According to r2SCAN on HSE06 geometries, a boron-on-nitrogen antisite defect (B_N) in boron nitride (space group F-43m, No. 216) (charge +3, spin 1/2, about C1 symmetry, nucleus: B with 4 N at 1.53 to 1.61 Å, 2.32 Å from the atom with the most spin) (remark: this charge is never the stable one) has a ¹¹B nuclear quadrupole coupling eQV_zz/h of 1.18 MHz and an atomic spin population (Voronoi partitioning) of 0.011 electrons.
At the HSE06 level, an O vacancy with added H near the Al2SiO5/GaN(0001) interface (0.8 Å into amorphous Al2SiO5 from interface 1 (Ga face, (0001), of GaN)) (remark: one site in one model; the passivant doesn't stay bonded at the defect; this method missed its lab check) shows an Et − Ev (+3/+1), GaN of 1.88 eV.
At the HISS level, the tin-sulfur pair (Sn_Si–S_O) in quartz (silicon(IV) oxide) (space group P3_221, No. 154) (total magnetic moment 0 μB for q = 0 and 1 μB for q = -1) shows a configuration-coordinate difference ΔQ between the q = 0 and q = -1 equilibrium geometries of 6.53 amu^½ Å and a maximum atomic displacement between charge states 0 and -1 of 0.79 Å.
According to optB88-vdW//rev-vdW-DF2, the reaction Ru(C6H6)(chd)* + O* → Ru(chd)* + cyclo[CH(O)CHCHCHCHCH]* on Ru(0001) precovered with 7.5 O per nm² (1.59 nm² cell, chd: 1,3-cyclohexadiene) (remark: the same calculation in rev-vdW-DF2 missed its lab check on clean surfaces' barriers; the path may rise further; only an estimate, as no saddle converged) has an ETS − EIS, with the reactants adsorbed separately as the initial state of 0.86 eV.
According to r2SCAN+rVV10 with HSE06 band edges, nickel in an interstitial position (Ni_i) in 2H-molybdenum(IV) telluride (growth conditions chosen to minimise the dopant's formation energy, Ni chemical potential -0.07 eV referenced to the element) (remark: a lower state may be missing; not checked against measurements) has an E_f(q = +1, EF = E_VBM) of 0.53 eV, an E_f(q = 0, EF = E_VBM) of 0.84 eV, an E_f(q = -1, EF = E_VBM) of 2.12 eV, an E_f(q = -2, EF = E_VBM) of 3.69 eV and an energy of defect formation with the Fermi level at the gap centre of 0.84 eV.
According to HSE06, oxygen vacancy in amorphous In–Y–O (In:Y = 5:1) (site-averaged (5 sites, 3 In per O site), EF = CBM, vs ½O2) (remark: a learned potential made the glass; not checked against measurements; some of its traps are shallow in r2SCAN, and may ionise in a larger cell; at some sites another trap is over 1 eV lower) has a formation energy at charge 0 of 3.93 eV.
At the level of a mean-field microkinetic model on r2SCAN+rVV10//rev-vdW-DF2 (worse than guessing on published processes), Pt(CH3)2(cod)/O3/H2 thermal ALD of Pt on Pt(111) (doses: 10 Pa for 2 s then 100 Pa for 10 s then 100 Pa for 10 s, with 5 s purges, cod: 1,5-cyclooctadiene) (remark: this model missed its lab check; the precursor already loosens a ligand as it lands; the model has no sink for the precursor's carbon, so any that stays limits growth) shows a minimum ALD-window substrate temperature (50–400 °C scanned) of 150 °C.
At the PBEsol on HSE06 geometries level, Si on Zr's site next to a vacancy of O in monoclinic ZrO2 (space group P21/c) (charge -1, spin 1/2, on the O site with 3 Zr at a mean 2.09 Å, about C1 symmetry, nucleus: Zr with 6 O at 2.03 to 2.31 Å and 1 Si at 2.77 Å, 2.77 Å from the atom with the most spin) shows an e²qQ/h (⁹¹Zr) of -31.2 MHz and an atomic spin population (Voronoi partitioning) of 0.169 electrons.
According to r2SCAN+rVV10//rev-vdW-DF2, the reaction Al(CH3CH(CH2)CH3)3Cl* + NiCl* → Al(CH3CH(CH2)CH3)2Cl* + Ni(CH3CH(CH2)CH3)Cl* on Al-terminated NiAl(100) (remark: the same calculation in rev-vdW-DF2 missed its lab check) has an ETS − EIS, with the reactants adsorbed separately as the initial state of 0.66 eV.
At the HSE06 on r2SCAN geometries level, an O atom (bonded to 2 In and 2 Zn at 2.03 to 2.15 Å) in amorphous In-Ga-Zn oxide (In:Ga:Zn = 2:1:3) (defect-free, quenched sample 5) (remark: such values missed their lab check; a learned potential made the glass) shows a ¹⁷O quadrupole coupling C_Q (eQV_zz/h) of 2.36 MHz.
At the RPBE//r2SCAN+rVV10 level, the reaction Zr(CH3CN)* + 4 F* → Zr vacancy + ZrF4(CH3CN)(g) at a top Zr atom (originally bonded to 6 F; already out on the surface, 6.4 Å from its lattice site) on surface-fluorinated monoclinic ZrO2(-111) (F coverage: 18.0 atoms/nm²) (for a reconstructed variant of the surface, lateral cell area 1.33 nm²) (remark: not checked against measurements; includes a rearrangement of the surface; the surface has many rebuilt forms, and lower ones may exist; the surface is metastable, as it has a lower form) shows an energy required for desorption of the etch product of 0.55 eV.
According to r2SCAN on r2SCAN+rVV10 geometries, a C atom (bonded to 3 H and Al; one of 2 alike) of intact adsorbed AlMe2(OiPr) on TiN(111) with NH adsorbed at 100% of the lattice positions that the next N atoms would occupy (coverage 1.08 × 10¹⁴ cm⁻²) (remark: an idealized termination) has a ground-state partial charge on C from Bader analysis of -0.62 e.
According to optB86b-vdW on r2SCAN geometries, Rh migration by the vacancy mechanism in TiSi2 (space group Cmcm) (on Ti's site, paired with a vacancy of Ti, axes a < c < b) (remark: not checked against measurements; activation energies built on it missed their lab check) has an energy barrier for migration parallel to [100] of 3.99 eV, an upper-bound migration barrier for diffusion in the (010) plane of 4.47 eV, an upper bound on the migration barrier for three-dimensional diffusion of 6.11 eV and a highest transition-state energy among the impurity hops, referenced to the ground-state impurity–vacancy complex of 3.99 eV.
At the harmonic transition-state theory on rev-vdW-DF2 level, the cleavage of CH3C(CH2)CH3* into CH3C(CH2)CH2* and H* on Al/Cu-terminated η2-CuAl(001) (setting with b shortest and a longest) (remark: this method missed its lab check on barriers) shows a base-10 logarithm of the forward reaction rate constant in s⁻¹ at 200 °C of 2.0, a base-10 logarithm of the forward reaction rate constant in s⁻¹ at 300 °C of 4.1, a base-10 logarithm of the forward reaction rate constant in s⁻¹ at 400 °C of 5.6, a log10 of the reverse rate constant in s⁻¹ at 300 °C, per site at unit coverages of 2.6 and a log₁₀ of the surface reaction probability per collision from the gas phase at 300 °C of -3.9.
At the r2SCAN level, diffusion of the pair of substitutional As and a vacancy on Si sites along the (112)[1-10] symmetric tilt grain boundary in C11b WSi2 (remark: not checked against measurements) shows a barrier height for diffusive migration along [1-10] of 2.02 eV, a barrier height for diffusive migration along [11-1] of 2.82 eV, a lowest-direction migration energy relative to bulk of 1.02 eV and a migration barrier in the easiest direction minus the bulk's, plus the segregation energy of -0.81 eV.
At the binary-encounter-Bethe (BEB) theory on G0W0 levels//ωB97X-D3(BJ) level, gaseous BMe(OH)2 (name: dihydroxy(methyl)borane) (remark: not checked against measurements) shows a σ_ion (total, electron impact, 15 eV) of 0.534 Å², a σ_ion (total, electron impact, 20 eV) of 2.29 Å², a σ_ion (total, electron impact, 30 eV) of 5.13 Å², a σ_ion (total, electron impact, 50 eV) of 7.75 Å², a σ_ion (total, electron impact, 70 eV) of 8.53 Å² and a σ_ion (total, electron impact, 100 eV) of 8.58 Å².
According to r2SCAN+rVV10//rev-vdW-DF2, the reaction HMe-amd* → Me-amd* + H* on Ni/Si-terminated NiSi(010) (axes b < a < c) (HMe-amd: N,N'-dimethylacetamidine, Me-amd: N,N'-dimethylacetamidinate) (remark: the same calculation in rev-vdW-DF2 missed its lab check) has an Ea from the adsorbed reactant of 0.96 eV and a saddle-point energy with respect to the gaseous reactant of -1.75 eV.
According to r2SCAN+rVV10, a hafnium substitutional on aluminum (Hf_Al) in ordered AlSb0.5As0.5 (space group P-4m2, No. 115) (chemically ordered alloy) has a d_min(Hf–As), q = 0 of 2.61 Å and a hafnium displacement from the lattice site in the 0 charge state of 0.29 Å.
According to TASK, a V_O–2H complex near the Al2O3/GaN(0001) interface (1.1 Å into amorphous Al2O3 from interface 1 (Ga face, (0001), of GaN)) (remark: one site in one model; the same calculation in HSE06 missed its lab check) has an Et − Ev (+2/0), GaN of 1.81 eV.
At the HSE06 level, a zinc substitutional on silicon (Zn_Si) in zincblende Si0.5Ge0.5 (chemically ordered alloy, total spin moment of 1 μ_B in the -1 charge state and 0 μ_B in the -2 charge state) shows a configuration-coordinate difference ΔQ between the q = -1 and q = -2 equilibrium geometries of 1.65 amu^½ Å and a maximum atomic displacement between charge states -1 and -2 of 0.08 Å.
At the RPBE on r2SCAN+rVV10 geometries level, (0001)-oriented WZ GaN between two shorted LaNiO3(001) electrodes terminated by LaO planes (thickness 8 cation planes, cubic perovskite LaNiO3 lattice-matched to the film, single-domain) (remark: the same calculation in HSE06 missed its lab check; an electrode reconstructed; an interface reacted; in GaN, electron barriers came out too high and hole barriers too low) shows an EC − EF at the interface that the polarisation points away from of 1.29 eV, an electron SBH at the interface on the head side of the polarization vector of 0.40 eV, a Schottky barrier for holes ΦBp (P away from the contact) of 0.74 eV and a depth of the valence-band maximum below the electrode Fermi level (P toward the interface) of 1.63 eV.
According to PW6B95-D3(BJ)//ωB97X-D3(BJ), the gas-phase conversion of SiH2Cl2 to SiH2ClOCH2CH3 via protonolysis by CH3CH2OH with release of HCl has a ΔHr(T = 298 K) of -14.7 kJ/mol.
At the r2SCAN level, one O atom captured by the Ti monovacancy in titanium(IV) carbide (space group Fm-3m, No. 225) (O surrounded by 5 Ti and 2 C, with matrix C pushed off the regular sites) shows a minimum O-Ti distance of 2.06 Å, a minimum O-C distance of 2.67 Å, an O–vacancy distance (vacancy on the nearest ideal C site) of 0.17 Å and a shortest O–V_Ti distance of 2.3 Å.
At the r2SCAN level, an O atom (bonded to 2 In and 1 Zn at 1.84 to 2.12 Å) in amorphous multicomponent oxide with In, Ga and Zn cations in a mole ratio of 5:1:3 (sample 6, generated by quenching, no defect introduced) (remark: such values missed their lab check; a learned potential made the glass) shows a ¹⁷O quadrupole coupling C_Q (eQV_zz/h) of 5.06 MHz and an asymmetry parameter of the nuclear quadrupole interaction of 0.32.